We ran rev-vdW-DF2//r2SCAN+rVV10 on the reaction O-H* + Hf(NMe2)4 → O-Hf(NMe2)3* + HNMe2 (Hf(NMe2)4 = tetrakis(dimethylamido)hafnium) at a full inhibitor layer of 1,2-ethanedithiol (bound by ethanedithiol + OH* → C2H5S2* + H2O; 3.3 per nm²) on a-HfO2 (6.7 OH/nm²) (1.19 nm² periodic slab model) (remark: not checked against measurements; a surface atom is drawn up, over an unknown barrier; one patch of a glass that a learned potential made) and found that its reaction energy with the products still adsorbed, referenced to the separated reactants is -0.81 eV and its ΔE, separated reactants → separated products is -0.01 eV.
We ran optB88-vdW//r2SCAN+rVV10 on the reaction [C8H17S]* + MoO2Cl2 → Cl* + [C8H17S]MoO2Cl* at a full inhibitor layer of 1-octanethiol (bound by OctSH → C8H17S* + ½ H2; 5.6 per nm²), less one molecule per cell, on bare TiN(100) surface (1.78 nm² periodic slab model) (remark: not checked against measurements; in the adsorbed product the ligand only bridges to the surface; other bonds change too; the reference layer relaxed to a lower form) and found that its reaction energy with the products still adsorbed, referenced to the separated reactants is -2.36 eV.
When the reaction C2H5S* + H2 → EtSH + H* at a full inhibitor layer of ethanethiol (bound by EtSH → C2H5S* + ½ H2; 6.1 per nm²) on clean (110) facet of W (1.48 nm² periodic slab model) is calculated with optB88-vdW//r2SCAN+rVV10 (remark: r2SCAN+rVV10 missed its lab check on layers' densities and losses), the ΔE, separated reactants → separated products is 1.62 eV.
When the reaction Mo(NMe2)3* + H2 → MoH(NMe2)2* + HNMe2 on amorphous MoO3 with 4.1 OH per nm² (a model of molybdenum's native oxide), carrying the product of O-H* + Mo(NMe2)4 → O-Mo(NMe2)3* + HNMe2 (1.46 nm² periodic slab model) is calculated with HSE06-D3(BJ)//r2SCAN+rVV10 (remark: not checked against measurements; a structure isn't fully relaxed; its electronic state is in doubt; one patch of a glass that a learned potential made; the precursor's own reaction is doubtful), the ΔE, separated reactants → separated products is 0.42 eV and the energy required to desorb the gaseous product is 0.73 eV.
We ran RPBE//r2SCAN+rVV10 on the reaction RuCp2 → C10H9Ru* + H* (by C-H scission; RuCp2 = bis(cyclopentadienyl)ruthenium) on 1 ML H(fcc)/Ru(0001) (1.01 nm² periodic slab model) (remark: not checked against measurements) and found that its reaction energy from the separated reactants to the adsorbed products, with the surface annealed is 2.13 eV.
We ran optB88-vdW//r2SCAN+rVV10 on the reaction HfCl4 → HfCl3* + Cl* at a full inhibitor layer of phenol (bound by phenol → C6H5O* + ½ H2; 4.7 per nm²), less one molecule per cell, on clean (111) facet of Cu (1.48 nm² periodic slab model) (remark: not checked against measurements; the inhibitors move aside, over an unknown barrier) and found that its reaction energy with the products still adsorbed, referenced to the separated reactants is 0.01 eV.
We ran optB88-vdW//r2SCAN+rVV10 on the reaction MoOCl4 → MoCl4* + O* on bare TiC(100) surface (1.21 nm² periodic slab model) (remark: not checked against measurements) and found that its reaction energy from the separated reactants to the adsorbed products, with the surface annealed is -4.07 eV.
When the reaction Si-H* + MoOCl4 → Si-Cl* + MoHOCl3 on Si(110), with one H on each top Si atom (1.25 nm² cell) is calculated with HSE06-D3(BJ)//r2SCAN+rVV10 (remark: not checked against measurements), the ΔE, separated reactants → separated products is -0.41 eV.
When the reaction N-H* + Ru(tmm)(CO)3 → N-Ru(CO)3(tmm·H)* (Ru(tmm)(CO)3 = tricarbonyl(trimethylenemethane)ruthenium) on (101) surface of α-cristobalite SiO2 at a coverage of 4.9 NH2 nm⁻² (1.63 nm² periodic slab model) is calculated with optB88-vdW//r2SCAN+rVV10 (remark: not checked against measurements; the slab has a lower form; the surface is metastable, as it has a lower form), the reaction energy with the products still adsorbed, referenced to the separated reactants is -0.40 eV.
When the reaction Co(C5H5)(CO)* + H2 → CoH(C5H5)(CO)* + H* (with that H on an atom that held the fragment) on amorphous Si3N4 with 4.3 NH2 and 4.3 NH per nm², carrying the product of CoCp(CO)2 → Co(C5H5)(CO)* + CO (1.16 nm² periodic slab model) is calculated with r2SCAN+rVV10 (remark: not checked against measurements; its edge-sharing tetrahedra may be unusually reactive; one patch of a glass that a learned potential made; other bonds change too; the path runs on past a lower product; the precursor's own reaction is doubtful; the slab has a lower form), the reaction energy with the products still adsorbed, referenced to the separated reactants is 0.11 eV.
We ran r2SCAN+rVV10 on the reaction C3H9Si* + H2O → C3H10OSi + H* at a full inhibitor layer of (dimethylamino)trimethylsilane (bound by SiMe3(NMe2) + H* → SiC3H9* + C2H7N; 2.5 per nm²) on disordered RuO2 layer on Ru(0001), with 3.8 OH per nm² (a model of ruthenium's native oxide) (1.57 nm² cell) (remark: this method missed its lab check on layers' densities and losses; one patch of a glass that a learned potential made) and found that its reaction energy with the products still adsorbed, referenced to the separated reactants is -0.17 eV, its ΔE, separated reactants → separated products is 0.67 eV and its energy required to desorb the gaseous product is 0.84 eV.
We ran optB88-vdW//r2SCAN+rVV10 on the reaction O-H* + HfCp2Me2 → O-Hf(C5H5)Me2* + CpH (HfCp2Me2 = bis(cyclopentadienyl)dimethylhafnium) on wurtzite CoO(0001) with 5.7 bridging OH per nm² (a model of native cobalt oxide) (1.40 nm² periodic slab model) (remark: not checked against measurements; this method nearly closes the oxide's gap) and found that its reaction energy with the products still adsorbed, referenced to the separated reactants is -1.31 eV, its ΔE, separated reactants → separated products is -0.80 eV and its energy required to desorb the gaseous product is 0.51 eV.
When the reaction Si-H* + Ru(dmbd)(CO)3 → Si-Ru(CO)3(dmbd·H)* (Ru(dmbd)(CO)3 = tricarbonyl(2,3-dimethylbutadiene)ruthenium) on (0001) face of 4H-SiC with a single hydrogen atom on every outermost silicon (0.98 nm² periodic slab model) is calculated with optB88-vdW//r2SCAN+rVV10 (remark: not checked against measurements; on the hexagonally stacked one of this polytype's two terraces), the reaction energy with the products still adsorbed, referenced to the separated reactants is 1.07 eV.
We ran ωB97M-V//r2SCAN+rVV10 on the reaction [C5H7O2]* + Zr(NMe2)4 → NMe2* + [C5H7O2]Zr(NMe2)3* (Zr(NMe2)4 = tetrakis(dimethylamido)zirconium) at a full inhibitor layer of acetylacetone (enol) (bound by Hacac + OH* → C5H7O2* + H2O; 3.0 per nm²) on hydroxylated monoclinic ZrO2(-111), with 4.5 bridging OH per nm² (1.33 nm² cell) (remark: not checked against measurements; other bonds change too) and found that its reaction energy with the products still adsorbed, referenced to the separated reactants is 1.55 eV.
We ran optB88-vdW//r2SCAN+rVV10 on the reaction MoO2Cl2 → MoO2Cl* + Cl* at a full inhibitor layer of (dimethylamino)trimethylsilane (bound by SiMe3(NMe2) → SiC5H14N* + ½ H2; 2.0 per nm²) on bare (001) surface of tetragonal β-Mo2N-type W2N (1.46 nm² periodic slab model) (remark: not checked against measurements; its electronic state is in doubt; the slab has a lower form) and found that its reaction energy with the products still adsorbed, referenced to the separated reactants is -5.36 eV.
We ran rev-vdW-DF2//r2SCAN+rVV10 on the reaction Ge-H* + MoO2Cl2 → Ge-Cl* + MoHO2Cl on 2×1 reconstruction of the Si0.5Ge0.5 (100) surface terminated with one hydrogen per dimerized atom (1.22 nm² periodic slab model) (remark: not checked against measurements; one random arrangement of the alloy) and found that its reaction energy with the products still adsorbed, referenced to the separated reactants is 0.22 eV, its ΔE, separated reactants → separated products is 0.61 eV and its energy required to desorb the gaseous product is 0.40 eV.
We ran optB88-vdW//r2SCAN+rVV10 on the reaction Ru(cymene)(chd) → C16H21Ru* + H* (by C-H scission, and then H2O leaves to the gas, taking the surface's OH with it; Ru(cymene)(chd) = (1,3-cyclohexadiene)(p-cymene)ruthenium) on model native oxide of Cu: Cu2O(100), bridging OH coverage 5.6 per nm² (1.43 nm² periodic slab model) (remark: not checked against measurements) and found that its ΔE, separated reactants → separated products is -0.66 eV.
When the reaction Mo(NMe2)3* + H2 → MoH(NMe2)2* + HNMe2 on OH-terminated a-TiO2 (4.1 groups/nm²) following O–H* + Mo[N(CH3)2]4(g) → O–Mo[N(CH3)2]3* + HN(CH3)2(g) (1.46 nm² periodic slab model) is calculated with r2SCAN+rVV10 (remark: not checked against measurements; one patch of a glass that a learned potential made; the precursor's own reaction is doubtful), the reaction energy with the products still adsorbed, referenced to the separated reactants is -0.10 eV and the overall reaction energy, separated reactants to separated products (annealed surface) is 0.98 eV.
When the reaction C6H15O3Si* + H2 → Si(nPr)(OMe)3 + H* at a full inhibitor layer of trimethoxy(propyl)silane (bound by Si(nPr)(OMe)3 → SiC6H15O3* + ½ H2; 1.8 per nm²) on bare Pt(111) (1.67 nm² cell) is calculated with RPBE//r2SCAN+rVV10 (remark: r2SCAN+rVV10 missed its lab check on layers' densities and losses), the reaction energy with the products still adsorbed, referenced to the separated reactants is -0.99 eV, the ΔE, separated reactants → separated products is -1.89 eV and the energy required to desorb the gaseous product is -0.90 eV.
When the reaction RuO4 → RuO3* + O* (with further changes of bonds) on clean CoSi2(111) terminated by a Si-Co-Si trilayer (1.10 nm² periodic slab model) is calculated with RPBE//r2SCAN+rVV10 (remark: not checked against measurements; other bonds change too), the reaction energy with the products still adsorbed, referenced to the separated reactants is -5.28 eV.
When the reaction Ru(EtCp)2 → C14H17Ru* + H* (by C-H scission; Ru(EtCp)2 = bis(ethylcyclopentadienyl)ruthenium) on bare Ir(111) (1.02 nm² cell) is calculated with r2SCAN+rVV10 (remark: not checked against measurements), the reaction energy from the separated reactants to the adsorbed products, with the surface annealed is -2.85 eV.
We ran optB88-vdW//r2SCAN+rVV10 on the reaction O-H* + MoCl5 → O-MoCl4* + HCl at a full inhibitor layer of ethanol (bound by EtOH + OH* → C2H5O* + H2O; 3.4 per nm²), less one molecule per cell, on model native oxide of W: a-WO3, 4.1 OH nm⁻² (1.46 nm² periodic slab model) (remark: not checked against measurements; one patch of a glass that a learned potential made) and found that its ΔE, separated reactants → separated products is 0.51 eV.
When the reaction Hf(MeCp)2Me2 → Hf(MeCp)2Me* + Me* (Hf(MeCp)2Me2 = dimethylbis(methylcyclopentadienyl)hafnium) on clean (0001) facet of Co (1.47 nm² periodic slab model) is calculated with optB88-vdW//r2SCAN+rVV10 (remark: not checked against measurements), the reaction energy from the separated reactants to the adsorbed products, with the surface annealed is -1.67 eV.
We ran ωB97M-V//r2SCAN+rVV10 on the reaction [C4H9S]* + HfCl4 → Cl* + [C4H9S]HfCl3 at a full inhibitor layer of butanethiol (bound by BuSH + OH* → C4H9S* + H2O; 5.8 per nm²) on hexagonal-phase La2O3(0001) hydroxylated to 10.0 OH groups/nm² (1.20 nm² periodic slab model) (remark: not checked against measurements; other bonds change too; the slab has a lower form; the surface has many forms, and lower ones may exist) and found that its reaction energy with the products still adsorbed, referenced to the separated reactants is 1.62 eV and its ΔE, separated reactants → separated products is 0.25 eV.